Computed values

With HSE06 ΔSCF on r2SCAN geometries, we obtain for the complex formed by a F substitutional on O and a Sn substitutional on Hf in monoclinic hafnium oxide (charge +1, on the O site with 3 Hf at 2.04 to 2.14 Å, atom: Sn with 6 O at 2.03 to 2.26 Å and 1 F at 2.35 Å, part of the defect) (remark: such values missed their lab check, which had only other elements) a Sn 3d BE shift referenced to the tin-on-hafnium defect with charge 0 of 0.51 eV.